r2SCAN + Landauer transport run on fcc Ir asymmetric 52.2° Σ75 GB (3 -4 0)/(2 -11 10) with O segregation, lowest configuration found in the search, areal density 3.61 solute atoms/nm² (remark: this method missed its lab check on pure metals' clean boundaries; the solute changed the boundary's structure) finished: increase in resistance-area product over the clean boundary = 0.098 fΩ m², areal resistance = 0.684 fΩ m², average reflection probability R for electrons incident from the (3 -4 0) grain = 58.4 %, average reflection probability R for electrons incident from the (2 -11 10) grain = 57.8 %, area-normalised Landauer conductance, G/A = 0.8486 ×10¹⁵ S/m²
r2SCAN with a full core hole run on amorphous In2O3, O atom (of a hydroxyl; neighbours In at 2.23 Å (which has 6 O), In at 2.28 Å (6 O), In at 2.29 Å (6 O); H at 0.986 Å; 0.99 Å from the defect) at interstitial H (charge +1; as a hydroxyl; nearest metals In at 2.9 Å, In at 2.9 Å, In at 2.9 Å, In at 3.1 Å and In at 3.1 Å) (remark: such values missed their lab check; a learned potential made the glass) finished: defect-induced shift of the same atom's O K-edge onset = 2.34 eV, O K-edge XAS spectral centroid relative to that of the same atom in the absence of the defect = 1.24 eV
scalar-relativistic PBE0 run on two-atom system of uncharged Al and Ba in free space, head-on impact, CM-frame energies, lowest electronic state obtained (remark: not checked against measurements) finished: distance of closest approach r0 at E = 1 eV = 2.289 angstrom, distance of closest approach r0 at E = 3 eV = 2.068 angstrom, distance of closest approach r0 at E = 10 eV = 1.753 angstrom, distance of closest approach r0 at E = 30 eV = 1.449 angstrom, distance of closest approach r0 at E = 100 eV = 1.099 angstrom, distance of closest approach r0 at E = 300 eV = 0.801 angstrom
r2SCAN with HSE06 band edges run on quartz (silica) (P3_221), Pd replacing Si (remark: less sure for a partly filled d or f shell; an unsure finite-size correction; the host's gap may be too narrow) finished: trap level Et − Ev (2-/3-) = 7.19 eV, trap depth Ec − Et (2-/3-) = 0.60 eV, trap level Et − Ev (3-/4-) = 7.48 eV, trap depth Ec − Et (3-/4-) = 0.31 eV
LC-ωPBE-D3(BJ)/SMD//B3LYP-D4 run on aqueous-phase reaction between HF and Si(OH)3(OSiF3) forming SiF4 and Si(OH)4, 1 M in pure H2O, no dissociation, no explicit solvent waters (remark: checked against only a few measurements; the continuum hydrates HF too weakly) finished: Gibbs free energy change for the reaction at 25 °C = -8.5 kJ/mol
RPBE//rev-vdW-DF2 run on MoO adsorbed on Mo/Si-terminated tetragonal MoSi2(110) (remark: the same calculation in rev-vdW-DF2 missed its lab check) finished: ΔEf (vs. Mo(s), H2O(g), H2(g)) = 0.93 eV
r2SCAN run on ruthenium (P6_3/mmc), Al_Ru + C_i defect complex, supercell of 96 sites, pair distance 2.07 Å, 2 shared host neighbours, C with 5 neighbouring Ru finished: nearest C–Ru separation = 1.97 angstrom
ωB97M-V//ωB97X-D3(BJ) run on gaseous CoO2⁻, quintet, anion of: cobalt dioxide (remark: the singlet is spin-contaminated, so the true gap may differ much) finished: relative electronic energy of the singlet (quintet = 0) = 0.40 eV
PBE0-D3(BJ)//ωB97X-D3(BJ) run on gaseous RuH2(CO)4, name: tetracarbonyldihydridoruthenium (remark: not checked against measurements) finished: vertical ionisation energy (VIE) = 9.82 eV, first adiabatic ionization energy (cation relaxes to a rearranged structure) = 8.11 eV, AEA = 0.42 eV, E(neutral) − E(anion) at the anion's equilibrium geometry = 1.60 eV
r2SCAN ΔSCF run on a-InGaZnO4, O atom (of a hydroxyl; neighbours Ga at 1.87 Å (which has 4 O), Zn at 2.09 Å (4 O), Zn at 2.09 Å (4 O); H at 1.000 Å; 1.0 Å from the defect) at interstitial H (charge +1; as a hydroxyl; nearest metals Ga at 2.5 Å, Zn at 2.5 Å, Zn at 2.5 Å, Zn at 2.6 Å and Ga at 3.0 Å) (remark: a learned potential made the glass; without the cell's charged background, about 0.2 eV higher per unit of positive charge) finished: ΔBE(O 1s) relative to the O mean in the defect-free film = 2.10 eV
r2SCAN run on non-crystalline In-Ga oxide of metal composition In:Ga = 3:1, Ga atom (bonded to 5 O at 1.86 to 2.04 Å), pristine structure from quench run 1 (remark: such values missed their lab check; a learned potential made the glass) finished: quadrupole interaction constant C_Q of the ⁷¹Ga nucleus = 10.2 MHz, EFG asymmetry parameter η = 0.50
RPBE run on regular Al-O bond near the interface of Al2O3 on GaN(0001), 1.6 Å into the amorphous Al2O3 from interface 1, the Ga face, (0001), of GaN against Al2O3, total charge 0, reaction: among the atoms of Al-O + H2, a step that breaks Ga-O, O-Al and H-H and forms Ga-H and O-H (remark: one path at one site in one model; a more direct path may be much lower; not checked against measurements) finished: forward barrier height = 0.91 eV, reverse barrier = 0.33 eV
RPBE//r2SCAN+rVV10 run on strained Si0.5Ge0.5(001)-(2×1):H, lattice-matched in plane to Si (−2.0%), with the reaction site excluded from the H coverage, reaction Cl* + H* → HCl(g) (recombinative desorption) at neighbouring atoms of two dimers in one row (Ge-Cl and Ge-H), A = 2.36 nm² per surface cell (remark: not checked against measurements; a state with two lone dangling bonds may have a lower, spin-polarized form; one random arrangement of the alloy) finished: reaction energy with products at infinite separation = 1.96 eV, reaction energy to the adsorbed products, before desorption = 2.00 eV, energy required to desorb the gaseous product = -0.04 eV
HSE06 on r2SCAN geometries run on non-crystalline In-Zn oxide of metal composition In:Zn = 5:1, O atom (bonded to 4 In at 2.17 to 2.48 Å), pristine structure from quench run 1 (remark: such values missed their lab check; a learned potential made the glass) finished: ¹⁷O quadrupolar coupling constant C_Q = -2.13 MHz
CCSD(T)//ωB97X-D3(BJ) run on gaseous NEt2, name: diethylaminyl radical (remark: not checked against measurements) finished: first adiabatic ionization energy (cation relaxes to a rearranged structure) = 5.12 eV, EA_vert = 0.55 eV, E(neutral) − E(anion) at the anion's equilibrium geometry = 0.83 eV
rev-vdW-DF2 run on the reaction cyclo[C(CO)CHCHCHCH]* → cyclo[CCHCHCHCH]* + CO* on Rh(211) (remark: not checked against measurements) finished: surface reaction energy ΔE, each adsorbate in its own cell = -0.65 eV
r2SCAN-D4//ωB97X-D3(BJ) run on gas-phase ion-pair formation e⁻ + InCl2(SMe) → InCl2⁻ + SMe⁺ + e⁻ (remark: not checked against measurements) finished: thermodynamic energy threshold E_thr at 0 K = 8.53 eV
HSE06-D3(BJ)//r2SCAN+rVV10 run on amorphous HfO2 with 6.7×10¹⁴ OH/cm², full inhibitor layer of ethanethiol (bound by EtSH + OH* → C2H5S* + H2O), 1.19 nm² supercell, coverage of 3.3 molecules/nm² (remark: r2SCAN+rVV10 missed its lab check on layers' densities and losses; one patch of a glass that a learned potential made) finished: average ΔE of reaction per molecule = -0.19 eV, reaction energy of putting back the most weakly held molecule = -0.06 eV
r2SCAN+rVV10 on r2SCAN geometries run on interstitial La in OH-containing a-SiO2 at one OH group per six Si, mean over the most stable site of each cell (remark: not checked against measurements; the glass is a bond-switching model) finished: trap level Et − Ev (3+/+) = 1.59 eV, trap level Et − Ev (+/0) = 5.63 eV
PBEsol run on Sc-doped anatase TiO2 (3 Sc substituting for Ti and 1 interstitial Sc per 12 formula units), stress-free, lowest-energy arrangement identified (remark: the same calculation in r2SCAN+rVV10 missed its lab check; the rutile cell can't hold a distortion that may lower it; these methods wrongly put other TiO2 phases below rutile) finished: energy relative to rutile = -97.4 meV per formula unit
r2SCAN+rVV10//rev-vdW-DF2 run on elementary step CHCHCHCH(C)O* + O* → CHCCHCH(C)O* + OH* on Mo(111) (remark: not checked against measurements) finished: surface reaction energy ΔE, each adsorbate in its own cell = 0.64 eV
optB88-vdW//rev-vdW-DF2 run on the reaction CCCC* → CCC* + C* on Al/Sc-terminated Al3Sc(111) (remark: not checked against measurements; an adsorbed atom has sunk below the surface) finished: surface reaction energy ΔE, each adsorbate in its own cell = -0.70 eV
r2SCAN-D4//ωB97X-D3(BJ) run on gaseous RhCl2Br⁻, quartet, anion of: bromodichlororhodium (remark: a ground state's spin is unsure) finished: Eel(doublet) − Eel(quartet) = 0.06 eV
ωB97M-V//r2SCAN+rVV10 run on ZnO(10-10) (wurtzite, P6_3mc, bare surface), reaction Zn* + B(CH3)3(g) → [1 B in Zn's place, with 1 CH3 adsorbed]* + Zn(CH3)2(g) at a top Zn atom (originally bonded to 3 O), surface area of 1.34 nm² per cell (remark: not checked against measurements) finished: conversion reaction energy = -0.97 eV
RPBE + transition-state theory with r2SCAN vibrations run on RhSi (Pnma), interstitial Rh (remark: the same calculation in r2SCAN missed its lab check on diffusion in compounds; a lower path may exist) finished: log10 of the defect diffusion coefficient along the c axis in cm²/s at 300 °C = -16.3
RPBE run on gallium arsenide (F-43m), ordered substitutional alloy with Ge occupying 1/8 of the Ga sites, electrically neutral F-43m cell of Ga7GeAs8, tensile test along [111], fully relaxed apart from the imposed strain finished: true stress in tension at 15% strain = 8.63 GPa, true stress in tension at 17.5% strain = 8.41 GPa
ωB97X-D3(BJ) run on gaseous ReO(NMe2)⁺, quartet, cation of: (dimethylamido)oxorhenium finished: Re–O interatomic distance = 1.663 angstrom, Re–N interatomic distance = 1.844 angstrom, ∠N–Re–O = 130 deg
r2SCAN with semicore states run on amorphous In-Ga-Zn-O (In:Ga:Zn = 4:2:3), O atom (bonded to 1 In, 2 Ga and 1 Zn at 1.96 to 2.40 Å), pristine structure from quench run 5 (remark: such values missed their lab check; a learned potential made the glass) finished: ¹⁷O quadrupolar coupling constant C_Q = -2.17 MHz
r2SCAN ΔSCF on r2SCAN+rVV10 geometries run on bare W(110), N atom (in C2H6N; bonded to 2 C, and to 2 W of the surface) of the adsorbed product of the step Ti(NMe2)4 → Ti(NMe2)3* + NMe2*, coverage 0.88 per nm² (remark: its lab check passed, but had no case like this; the product may have lower forms) finished: binding energy of the N 1s photoemission line (zero at the Fermi level, calibrated using one measured line) = 398.61 eV
RPBE-D3//r2SCAN+rVV10 run on SiH3(NiPr2)/rutile SnO2(110), hydroxylated (terminal OH: 4.7 nm⁻², bridging OH: 4.7 nm⁻²), molecularly adsorbed at 0.78 per nm² (remark: not checked against measurements; depends on the slab's thickness; at best metastable, as a reacted form is lower in r2SCAN+rVV10) finished: adsorbate binding energy Eb (more negative = stronger binding) = -0.55 eV
transition-state theory on optB88-vdW//r2SCAN+rVV10 run on Cu2O(100) with 5.6 bridging OH/nm² (model of native copper oxide), reaction Si(nPr)(OMe)3 → Si(nPr)(OMe)2* + OMe* (Si(nPr)(OMe)3 = trimethoxy(propyl)silane), cell footprint 1.43 nm², gas pressure set to 10 Pa (remark: r2SCAN+rVV10 missed its lab check on sticking probabilities; a lower path may exist; with estimated vibrations) finished: log10 of the first-order rate constant for reaction of the adsorbed species, in s⁻¹, at 250 °C = -0.7
optB88-vdW//rev-vdW-DF2 run on Al3Ni5 (Cmmm) finished: harmonic formation enthalpy at 298 K = -0.570 eV per atom